DFT results

DD-r2SCAN predicts that the (V_O + F_O) complex in m-hafnium dioxide (3-fold Hf-coordinated O site (mean distance 2.08 Å) and 3-fold Hf-coordinated O site (mean distance 2.08 Å), total magnetic moment 0 μB for q = +3 and 1 μB for q = +2) (remark: the pair isn't bound at some charges; the host also self-traps holes; such barriers missed their lab check, and real ones can be far lower) has a classical capture barrier from the configuration-coordinate curves (hole capture at charge +2) of 1.47 eV and a Marcus capture barrier (hole capture at charge +2) of 1.22 eV.